Simulation summary

binary-encounter-Bethe (BEB) theory on Hartree-Fock orbitals with an ωB97M-V threshold predicts that gaseous ZnMe(OCH2CF3) (name: methyl(2,2,2-trifluoroethoxo)zinc) (remark: not checked against measurements) has a total electron ionization cross section at 12 eV of 0.244 Å², a total electron ionization cross section at 15 eV of 0.961 Å², a total electron ionization cross section at 20 eV of 2.88 Å², a total electron ionization cross section at 30 eV of 6.79 Å², a total electron ionization cross section at 50 eV of 11.0 Å² and a total electron ionization cross section at 70 eV of 12.6 Å².
G0W0@r2SCAN + r2SCAN relaxation energies gives vanadium replacing La in hexagonal La2O3 (space group P-3m1) (remark: less sure for a partly filled d or f shell; r2SCAN misplaces the host's 4f levels; the host's gap may be too narrow; not converged with the cell's size; not checked against measurements) a (+2/+1) level relative to the valence band maximum of 2.64 eV.
LC-ωPBE-D3(BJ)/SMD//B3LYP-D4 gives Si–C bond cleavage in the SiC or SiCO cluster model Si(OH)3-CH2SiH3 by F⁻ in aqueous solution (no further explicit waters, etchant at 1 mol/L, associative path) (remark: this method missed its lab check; B3LYP-D4 and ωB97M-V disagree, so the saddle may be misplaced; with so few waters the separated reactants lie too high, so the etchant seems too reactive) a Δ‡G at 25 °C (greatest increase from the reactants or any preceding local minimum) of 103.7 kJ mol⁻¹ and a log10 of the reaction rate per bond in 1/s from the Eyring equation at 25 °C with 1 M etchant of -5.4.
r²SCAN predicts that an interstitial C atom in beta-Ga2O3 (space group C2/m) (charge +2, C1 symmetry, local vibrational mode: the 3rd highest of 3) (remark: its lab check passed, but had no case like this; may lie within the host's longitudinal optical band) has a wave number within the harmonic approximation of 826 1/cm and a harmonic vibrational wavenumber after ¹²C → ¹³C isotopic substitution of the defect's C of 821 1/cm.
r2SCAN + T-matrix and Boltzmann transport gives Sb on C's site in C (space group Fd-3m) (neutral, 1 unpaired electron, 1e20 defects/cm³) (remark: this method missed its lab check; leaves out scattering by the defect's spin or reorientation; rough, as its electronic state depends on the k-points; the force constants are rough; sensitive to a small gap between the defect's levels) a mode-averaged phonon scattering rate at 4 THz due solely to defect-induced mass disorder of 6.7 ns⁻¹, a mode-averaged phonon scattering rate at 6 THz due solely to defect-induced mass disorder of 130 ns⁻¹, a mode-averaged phonon scattering rate at 8 THz due solely to defect-induced mass disorder of 890 ns⁻¹, a mode-averaged phonon scattering rate at 12 THz due solely to defect-induced mass disorder of 100 ns⁻¹, a mode-averaged phonon scattering rate at 16 THz due solely to defect-induced mass disorder of 60 ns⁻¹ and a mode-averaged phonon scattering rate at 24 THz due solely to defect-induced mass disorder of 76 ns⁻¹.
transition-state theory on rev-vdW-DF2//r2SCAN+rVV10 gives Hf(NO3)4 adsorbed on a full inhibitor layer of butanethiol (bound by BuSH → C4H9S* + ½ H2; 5.7 per nm²) on bare Ru(0001) (1.57 nm² cell) (remark: not checked against measurements; the adsorbed precursor is ionized, so this holds only at about one per cell; with estimated vibrations) an Arrhenius E_a for molecular desorption at 250 °C of 0.68 eV, a log10 of the first-order rate constant for molecular desorption in s⁻¹ at 150 °C of 9.5, a log10 of the first-order rate constant for molecular desorption in s⁻¹ at 250 °C of 11.1 and a log10 of the first-order rate constant for molecular desorption in s⁻¹ at 350 °C of 12.1.
rev-vdW-DF2 predicts that a 4-layer stack of MoS2 in AbA BcB CaC AbA stacking (sites lettered from the bottom, anions in capitals) (remark: not checked against measurements) has a vdW gap d_vdW between layers 1 and 2 from the bottom (atomic plane to atomic plane) of 3.018 Å, a vdW gap d_vdW between layers 2 and 3 from the bottom (atomic plane to atomic plane) of 3.017 Å and a vdW gap d_vdW between layers 3 and 4 from the bottom (atomic plane to atomic plane) of 3.019 Å.
RPBE//rev-vdW-DF2 gives Cl adatom on the Ir(111) surface with an initial Cl areal density of 7.8 nm⁻² (1.03 nm² cell) (remark: the same calculation in rev-vdW-DF2 missed its lab check on clean surfaces; the search may have missed a lower arrangement of the layer) an adsorption energy, with more negative values meaning stronger binding of -1.54 eV and a change in E_ads with respect to the pristine surface (positive = less strongly bound) of 1.03 eV.
HSE06 on r2SCAN geometries predicts that a Ga atom (neighbours O at 1.81, 1.82, 1.84 and 1.93 Å; nearest metal Ga at 2.90 Å; 2.45 Å from the defect) at interstitial H (charge +1; as a hydroxyl; nearest metals Ga at 2.5 Å, Zn at 2.5 Å, Ga at 2.7 Å, Ga at 3.4 Å and In at 3.4 Å) in InGaZnO4 quenched into the amorphous state at 270 K ps⁻¹ (remark: such values missed their lab check; a learned potential made the glass) has a gallium-71 quadrupolar coupling C_Q of 26.3 MHz and an EFG tensor asymmetry of 0.57.
rev-vdW-DF2//r2SCAN+rVV10 predicts that the reaction Al* + F* + HI(g) → AlI* + HF(g) at a top Al atom (originally bonded to 3 O and 3 F) on fluorinated α-Al2O3(0001), with 15.3 F per nm² (1.37 nm² cell) (remark: not checked against measurements) has a reaction energy of the ligand uptake step of 1.84 eV.
r²SCAN gives Si_i diffusion in trigonal niobium nitride Nb2N (space group P-31m) a Bader charge on Si at the saddle point of -0.46 e, a m_Si at the TS of 0.0 Bohr magnetons, a saddle-point relaxation volume of 14.7 Å3, a minimum Si-Nb distance at the transition state of 2.22 Å and a minimum Si-N distance at the transition state of 2.77 Å.
r2SCAN-D4/SMD//B3LYP-D4 gives the aqueous cleavage of the Hf-O bond of Hf(OH)3-OZr(OH)3 (a cluster model of doped or mixed HfO2) by H2O2 (keeping its O-O bond) (3 further explicit waters, etchant at 1 mol/L, a path on which the metal first binds the new group) (remark: this method missed its lab check; the metal has fewer neighbors than in many solids, so may react far more easily than its film; the metal may hold too few waters; ωB97M-V's barriers on metals are below measured ones; forms with a further bridge, which can be much lower, were left out) a Δ‡G at 25 °C (greatest increase from the reactants or any preceding local minimum) of 53.2 kJ mol⁻¹ and a log10 of the reaction rate per bond in 1/s from the Eyring equation at 25 °C with 1 M etchant of 3.5.
r²SCAN gives C on Si's site next to Te on Si's site in diamond cubic Si (space group Fd-3m) (charge 0, C3v symmetry, local vibrational mode: the only one, 2-fold degenerate) a harmonic isotopic shift Δν relative to ¹²C on ¹³C labeling of the defect's C atom of -24.5 1/cm.
PBE0-D3(BJ)//ωB97X-D3(BJ) gives the loss of one As atom from As(CF3) to give CF3 in the gas phase (remark: not checked against measurements) a BDE(0 K) of 2.29 eV.
ωB97M-V//ωB97X-D3(BJ) gives the gas-phase dissociative ionization e⁻ + Sn(CH2tBu)Cl3 → SnCl3 + CH2tBu⁺ (rearranged) + 2 e⁻ (remark: not checked against measurements) a thermodynamic threshold energy at 0 K of 9.28 eV.
r2SCAN+rVV10 on rescaled rev-vdW-DF2 geometries gives C in place of one Al atom 4.0 Å below the Al-terminated Al3Ti(110) surface (C relaxes off the site) (remark: the same calculation in rev-vdW-DF2 missed its lab check on pure metals) a ΔE for host + CH4(g) → host with C in place of one Al + 2 H2(g) + Al(s) of 3.49 eV.
rev-vdW-DF2 gives the dissociation of adsorbed CCHCHCHC into adsorbed CCHCHCC and H on the Al/Co-terminated CoAl(110) surface a d_TS(C-H), breaking bond of 1.55 Å, an absolute value of the transition-state imaginary frequency, frozen slab of 847 1/cm, a q_ads(TS), net Bader charge of -1.79 e and a ΔE_ZPE‡ for the forward reaction of -0.20 eV.
r2SCAN on r2SCAN+rVV10 geometries predicts that a freestanding HfO2 membrane with (112) faces and 8 cation layers, derived from the tetragonal P42/nmc polymorph (indexed on a 3.6 × 3.6 × 5.2 Å cell, with 4 H2O taken up on each face per 36 Å² cell) (remark: the same calculation in r2SCAN+rVV10 missed its lab check; it may have no barrier to the lower form; only metastable) has a surface energy (mean of both faces, relative to the crystal and free H2O at 0 K) of -0.61 J m⁻² and a reaction energy per H2O taken up by the bare film (negative if exothermic) of -1.385 eV.
RPBE//r2SCAN+rVV10 predicts that the removal of one surface atom as CuH(g) on initially bare Cu(110), after adsorbing 2.8 H per nm² (0.72 nm² cell) (remark: not checked against measurements; an upper bound) has an energy of removal at the most favourable site found, using surface ligands where any are needed of 2.68 eV.
r2SCAN+rVV10 predicts that butanethiol adsorbed on clean C54-TiSi2(001) surface (1.57 nm² cell) (remark: the slab has a lower form) has a nearest-neighbour distance from the molecule's S to surface Ti of 2.57 Å and an adsorbate net charge from Bader analysis of -0.09 e.
scalar-relativistic LDA gives an isolated system of one neutral cobalt atom and one neutral nickel atom (lowest electronic state found, head-on collision, by centre-of-mass energy) (remark: not checked against measurements) a classical turning point at 1000 eV of 0.523 Å and a classical turning point at 3000 eV of 0.3729 Å.
HSE06 gives Na-Al co-doped wurtzite ZnO with 8.33% Na and 8.33% Al on the cation sites (stress-free, one quasi-random Zn40Na4Al4O48 cell) (remark: not checked against measurements) an ε_⊥(0) relative to c at fixed strain of 8.33 and a static dielectric constant along c at fixed strain of 9.19.
HSE06-D3(BJ)//r2SCAN+rVV10 predicts that the reaction O-SiH2I* + NH3 → O-SiH2(NH2)* + HI (co-reactant's ligand exchange; following O-H* + SiH2I2 → O-SiH2I* + HI; the grafted Si is bonded to one O of the surface) on α-cristobalite SiO2(101) with 4.9 single silanols per nm² (1.63 nm² cell) (remark: not checked against measurements) has a ΔE_ads before reaction (negative if bound) of -0.70 eV, a reaction energy from separated reactants to separated products of 0.13 eV, a reaction energy from separated reactants to adsorbed products, before desorption of -0.31 eV and an E_des (product) of 0.45 eV.
ωB97X-D3(BJ) predicts that the gas-phase insertion In(CH3)3 + SiH2 → In(SiH2CH3)(CH3)2 has a Hirshfeld partial charge on In in the reaction product of 0.49 e and a Hirshfeld partial charge on Si in the reaction product of 0.14 e.